{"formula": "clean (0001) facet of Ru", "case": "reaction C5H9O2* + H2 → tBuCOOH + H* at a full inhibitor layer of pivalic acid (bound by tBuCOOH → C5H9O2* + ½ H2; 3.8 per nm²), surface cell area 1.57 nm², p = 10 Pa", "xc": "transition-state theory on r²SCAN+rVV10", "remark": "this method missed its lab check on layers' densities and losses", "log10 of the reverse rate constant in s⁻¹ at 250 °C": 10.1, "Arrhenius activation energy for product desorption into the gas phase at 250 °C [eV]": 1.13, "log10 of the pre-exponential factor for product desorption in s⁻¹ at 250 °C": 18.9, "lg(k_des/s⁻¹) for gaseous product desorption, T = 250 °C": 8.1, "log10 of the reaction probability at 250 °C": -5.3}
{"formula": "H-terminated Si(110) (one H per top-layer Si atom)", "case": "reaction Si-H* + MoOCl4 → Si-Cl* + MoHOCl3, surface cell area 1.25 nm²", "xc": "HSE06-D3(BJ)//r²SCAN+rVV10 with a ωB97M-V cluster correction", "remark": "not checked against measurements", "reaction energy between isolated reactants and isolated products [eV]": -0.54}
{"formula": "clean TiN(100)", "case": "tricarbonyl(1,3-cyclohexadiene)ruthenium adsorbed on a full inhibitor layer of 3-hexyne (bound by hexyne → C6H9* + ½ H2; 2.8 per nm²), surface cell area 1.78 nm², p = 10 Pa", "xc": "transition-state theory on optB88-vdW//r²SCAN+rVV10", "remark": "not checked against measurements; with estimated vibrations", "log10 of the fractional coverage of physisorbed or chemisorbed intact molecules in equilibrium with the gas at 250 °C, not counting reactions": -8.9}
{"formula": "bare Cu(111)", "case": "reaction AlH3(NMe3) → AlH2(NMe3)* + H* (AlH3(NMe3) = trihydrido(trimethylamine)aluminium) at a full inhibitor layer of aniline (bound by aniline → C6H6N* + ½ H2; 5.4 per nm²), 1.48 nm² cell, gas at 10 Pa", "xc": "transition-state theory on optB88-vdW//r²SCAN+rVV10", "remark": "not checked against measurements; a lower path may exist; from a constrained structure, not a true saddle; with estimated vibrations", "log10 of the surface reaction rate constant relative to the adsorbed state, k in s⁻¹, T = 250 °C": -23.9}